Computed values

At the HSE06 level, a C_i^0 center in rhombohedral Y8Si3Te4Se (R-3m) (supercell of 32 atoms) shows an average DOS within approximately ±0.4 eV of the Fermi level of 0.241 states/eV per atom. According to PBEsol, ZrVPt6 (P4/mmm) has an average DOS within approximately ±0.4 eV of the Fermi level of 0.732 states/eV per atom, a degree of spin polarisation around E_F of 63.22 % and a maximum spin magnetic moment on a single atom of 1.375 Bohr magnetons. At the r2SCAN+SOC level, Ge substituting for Al (8-fold site) in TiCo2Al3 (P4/mmm) (1 in 12) shows an average DOS within approximately ±0.4 eV of the Fermi level of 0.568 states/eV per atom. According to PBEsol, Ga substituting for Ge in Cr3GeC (Cmcm) (1 in 6) has an average DOS within approximately ±0.4 eV of the Fermi level of 1.026 states/eV per atom, a degree of spin polarisation around E_F of 5.43 % and a maximum spin magnetic moment on a single atom of 0.595 Bohr magnetons. According to BEEF-vdW, a Ti_Hf^0 center (next to 3 S and 3 Se) in trigonal Ti2Hf2SSe7 (P3m1) (supercell of 36 atoms) has an average DOS within approximately ±0.4 eV of the Fermi level of 0.321 states/eV per atom. At the HSE06 level, Ti7VMo4Co4 (Fd-3m) (far pair) shows an average DOS within approximately ±0.4 eV of the Fermi level of 0.423 states/eV per atom. At the r2SCAN+D3(BJ)-ATM level, monoclinic Cu2GeS3 (Cm) shows an average DOS within approximately ±0.4 eV of the Fermi level of 0.100 states/eV per atom. At the r2SCAN level, a neutral V vacancy in K2VBr6 (Fm-3m) (36-atom cell) (remark: doubtful) shows an average DOS within approximately ±0.4 eV of the Fermi level of 0.628 states/eV per atom, a degree of spin polarisation around E_F of 9.70 % and a total magnetic moment per cell of 5.171 Bohr magnetons. At the r2SCAN+SOC level, a P_S center in tetragonal Nb5S4 (I4/m) (1 out of 12) shows an average DOS within approximately ±0.4 eV of the Fermi level of 0.467 states/eV per atom. According to BEEF-vdW, a Mn_Cr center in tetragonal Zn2Co2Cr (I4/mmm) (1 out of 5) has an average DOS within approximately ±0.4 eV of the Fermi level of 0.825 states/eV per atom. According to LDA, a V_Ge^0 center in orthorhombic Ga2Ca3Ge2 (Immm) (supercell of 35 atoms) has an average DOS within approximately ±0.4 eV of the Fermi level of 0.374 states/eV per atom. At the AM05 level, a V_Co^0 center in hexagonal Sn2CuCo (P-6m2) (supercell of 32 atoms) shows an average DOS within approximately ±0.4 eV of the Fermi level of 0.695 states/eV per atom. At the r2SCAN level, tetragonal BiPt9Hf2 (P4/mmm) shows an average DOS within approximately ±0.4 eV of the Fermi level of 0.404 states/eV per atom. According to r2SCAN, La substituting for Sr (next to 5 Ga and 2 Ge) in Sr4Ga3Ge (Pmm2) (1 in 16) has an average DOS within approximately ±0.4 eV of the Fermi level of 0.627 states/eV per atom. At the HSEsol level, a Pt_Ru center (site 5 of 5) in monoclinic IrRu (Cm) (1 out of 15) shows an average DOS within approximately ±0.4 eV of the Fermi level of 0.760 states/eV per atom. At the HSE06 level, an Au_Ir center in tetragonal Ir2NbTiY (I-4m2) (1 out of 10) shows an average DOS within approximately ±0.4 eV of the Fermi level of 0.533 states/eV per atom.